Simulation summary

Within DFT-HSE06, sulfur replacing oxygen in Na2TlPO4 (space group #121) (site fraction 1/16) (remark: doubtful: it includes the strain energy of another functional's geometry) is found to have a substitution energy E_sub of 2.71 eV.
Antimony replacing iridium in A15 V3Ir (site fraction 1/8) was studied in DFT (LDA) (remark: doubtful: it includes the strain energy of another functional's geometry), where its substitution energy E_sub equals 1.46 eV.
Within DFT (LDA), selenium replacing arsenic in Rb5AgAs2 (space group #166) (site fraction 1/8) (remark: doubtful: it includes the strain energy of another functional's geometry) is found to have a substitution energy E_sub of -0.65 eV.
Within DFT-HSE06, bromine replacing iodine in Li3ClI2 (space group #44) (site fraction 1/10) is found to have a substitution energy E_sub of -0.61 eV.
Ni substituting for Pd (12-fold site) in Pd5HgAs (space group P4/mmm) (1 in 20) was studied in DFT-r2SCAN, where its substitution energy E_sub equals 1.01 eV.
Bromine replacing fluorine (3-fold site) in BaZrF6 (space group #67) (site fraction 1/24) was studied in DFT-PBEsol, where its substitution energy E_sub equals 3.67 eV.
Within r2SCAN+D3(BJ), nitrogen replacing sulfur in MoSTe (space group #62) (site fraction 1/8) is found to have a substitution energy E_sub of 1.69 eV.
Chlorine replacing phosphorus (3-fold site) in Y2Ni12P7 (space group #174) (site fraction 1/14) was studied in GAM (remark: doubtful: it includes the strain energy of another functional's geometry), where its substitution energy E_sub equals 1.75 eV.
Na substituting for Cd in Cd2GeAs4 (space group Pnma) (1 in 8) was studied in SCAN+rVV10 (remark: doubtful: it includes the strain energy of another functional's geometry), where its substitution energy E_sub equals -0.17 eV.
Within PET-OMAD-S (machine-learned potential), gold replacing palladium in A15 V3Pd (site fraction 1/8) is found to have a substitution energy E_sub of 0.34 eV.
Within DFT-r2SCAN, cadmium replacing indium (next to 8 In and 4 Y) in YScIn6 (space group #123) (site fraction 1/24) is found to have a substitution energy E_sub of 0.13 eV.
Zn substituting for In (site 8 of 8) in Mg2In4Ga (space group P1) (1 in 16) was studied in DFT-r2SCAN, where its substitution energy E_sub equals 0.27 eV.
Copper replacing zinc in ordered Cd0.5Zn0.5O (space group #122) (site fraction 1/8) was studied in vdW-DF-cx (remark: doubtful: it includes the strain energy of another functional's geometry), where its substitution energy E_sub equals 2.75 eV.
Aluminum replacing cadmium (next to 1 Se and 3 Te) in Cd3ZnSeTe3 (space group #25) (site fraction 1/12) was studied in DFT-PBEsol (remark: doubtful), where its substitution energy E_sub equals 0.59 eV.
Within PET-OMat-S (machine-learned potential), lanthanum replacing yttrium in YZrZn2 (space group #225) (site fraction 1/8) is found to have a substitution energy E_sub of 0.58 eV.
Palladium replacing titanium in LiNbO3-type ZnTiO3 (site fraction 1/8) was studied in DFT-r2SCAN, where its substitution energy E_sub equals 8.88 eV.